First-principles data

- Au in the symmetric tilt Σ3(112)/[1$\bar{1}$0] GB of fcc Cu, substituting on the most open Cu site, one solute atom per 0.63 nm²: DFT (r2SCAN) (remark: this method missed its lab check) segregation energy relative to a substitutional site in bulk Cu (negative = favorable segregation) -0.23 eV
- interfacial Ir in the Cu(111)/N-TiN(111) coincidence interface (N-terminated TiN), one solute atom per 0.66 nm², matched at 4:3 surface cells, rotated by 30°, TiN strained by -2.4% and -2.4%: DFT (PBEsol) (remark: not checked against measurements; an idealized interface, with no sites tried inside the TiN) segregation energy at the preferred site with respect to the substitutional position in bulk Cu (negative = exothermic) 0.01 eV
- Fe solute atom at a CSL interface of Cu(111) and Ru(0001), one solute atom per 0.72 nm², matched at 13:12 surface cells, rotated by 16.1°, Ru strained by -2.7% and -2.7%: RPBE (remark: not checked against measurements; an idealized interface, with no sites tried inside the Ru) segregation energy at the preferred site with respect to the substitutional position in bulk Cu (negative = exothermic) -0.42 eV
- Sn at the coincidence interface of Cu(111) with two sheets of 2H-MoS2, substituting on the most compressed Cu site, one solute atom per 1.04 nm², matched at 19:12 surface cells, rotated by 6.6°, MoS2 strained by -0.2% and -0.2%: r2SCAN+rVV10 (remark: not checked against measurements; an idealized interface, with no sites tried inside the MoS2) segregation energy relative to a substitutional site in bulk Cu (negative = favorable segregation) 0.33 eV
- Si at the coincidence interface of Cu(111) with Al-terminated wurtzite AlN(0001), one solute atom per 0.72 nm², matched at 13:9 surface cells, rotated by 13.9°, AlN strained by -2.2% and -2.2%: DFT (r2SCAN) (remark: not checked against measurements; an idealized interface, with no sites tried inside the AlN) segregation energy at the preferred site with respect to the substitutional position in bulk Cu (negative = exothermic) -0.29 eV